Computed values

elementary step CH2C(CH)C(CH2)O* + * → CH2C(C)C(CH2)O* + H* on Ru(10-11) | rev-vdW-DF2 | TS C···H distance (bond cleavage): 1.52 angstrom | abs(ν_imag) at the TS, rigid slab: 793 cm^-1 | net Bader charge of the adsorbate at the transition state: -1.12 e | ZPE correction to the forward barrier: -0.15 eV